DFT results

[DFT-r2SCAN] Pt on Si's site with added H near the interface of Si4O5N2 on Si(001), 3.4 Å into the Si from interface 1 (remark: one site in one model; not checked against measurements): binding energy (positive = bound) relative to interstitial H located 5.5 Å into the Si, with the Fermi level at the Si valence band maximum = 0.95 eV, E_bind w.r.t. interstitial H lying 5.5 Å into the Si (mid-gap Fermi energy in Si, positive for exothermic binding) = 1.25 eV, energy gained on trapping H from an interstitial site 5.5 Å deep in the Si with EF at the bottom of the Si conduction band = 1.52 eV